| Crystal | Symmetry | Case | Theory | Remark | Result |
|---|---|---|---|---|---|
| ZrSi2O6 | C222 | - | DFT-PBEsol | - | volume 17 Å³/atom |
| ordered W0.5Mo0.5O3 | P4mm | V_O[0] (next to 1 W), 32 atoms per supercell | DFT-PBE | - | mean outward displacement of first-shell atoms from the defect site 0.471 angstrom; max. displacement of host atoms 0.471 angstrom |
| delafossite AgInO2 | R-3m | (11-20) surface, 8.2 Å film | DFT-PBEsol | - | EA 4.6 eV |
| AgIn | P-6m2 | - | DFT-PBEsol | - | volume 20 Å³/atom |
| ordered GaSe0.5S0.5 | P-6m2 | F_i[0], 32 atoms per supercell | PBE+D3 | doubtful | total magnetic moment per cell 0.075 Bohr magnetons; maximum atom-resolved spin moment 0.005 Bohr magnetons |
| IrCoGeSi | P2_1 | (001) surface plane, film thickness 9.4 Å | DFT-r2SCAN | - | E_surf 1.4 J m⁻² |
| RhCo | Amm2 | (010) surface plane, film thickness 5.5 Å | DFT-r2SCAN | - | total magnetic moment per atom 1.5 μ_B/atom |
| CaSiGe | R3m | - | DFT-r2SCAN | - | DOS within ~0.2 eV of EF 0.188 states/eV per atom; average band velocity magnitude at EF 4.088 10⁵ m/s |
| Si2CGe | P3m1 | N_C, substitution level 1/9 | DFT-PBEsol | - | substitution energy E_sub -0.3 eV |
| In3Al2As2Sb3 | Imm2 | - | PET-MAD-S 1.6 (machine-learned potential) | without LO-TO splitting | highest phonon wavenumber at q = 0 (without LO–TO splitting) 333 cm⁻¹ |
| sodium yttrium sulfide (NaYS2) | R-3m | V_Na[0], 28-atom host supercell, chemical potentials taken from the elemental phases | DFT-r2SCAN | - | E_f 4.0 eV |
| CuPt-ordered Ga0.5Al0.5As | R3m | (11-20) surface plane, film thickness 10.2 Å | DFT-PBE | - | ionization potential (IP) 5.1 eV |